DFT results

crystal, symmetry, case, theory, remark, result
ordered In₀.₅Al₀.₅P, No. 115, Co incorporated on the Al sublattice, r²SCAN with HSE06 band edges, such peaks were too low in GaN; this method missed its lab check on levels, emission peak if radiative (electron capture at charge 0) 1.56 eV
ordered Ga₀.₈₇₅Al₀.₁₂₅As, No. 216, "Re incorporated on the Ga sublattice, an ordered alloy, on the 4a site with 4 As neighbours at a mean 2.46 Å", r²SCAN with HSE06 band edges, such peaks were too low in GaN, emission peak if radiative (electron capture at charge +1) 1.07 eV